First-principles data

Within r2SCAN+rVV10, orthorhombic Zr3PdAu5Al3 (Imm2, #44) is found to have a formation energy of -0.63 eV atom⁻¹.
Within r2SCAN+D3(BJ), stannite Cu2CdSnTe4 is found to have a formation energy of -0.24 eV atom⁻¹.
Within HSE06 hybrid DFT, Ti3GaB4 (Pmmm) (remark: doubtful: it includes the strain energy of another functional's geometry) is found to have a formation energy of -0.93 eV atom⁻¹.
Within DFT (PBEsol), orthorhombic Ca2MgSbAs (Cmc2_1, #36) is found to have a formation energy of -0.98 eV atom⁻¹.